YScTa₂O₈ (yttrium scandium tantalum oxide) (P2) was studied in SevenNet-0+D3(BJ) (machine-learned potential), where its polycrystalline shear modulus in the Voigt-Reuss-Hill approximation equals 51.80 GPa, its isotropic Young's modulus in the Voigt–Reuss–Hill (VRH) scheme equals 137.6 GPa, its VRH Poisson's ratio equals 0.328, its isotropic aggregate V_P equals 5.380 km/s, its polycrystalline shear wave velocity equals 2.722 km/s and its Θ_D (elastic) equals 393.1 K.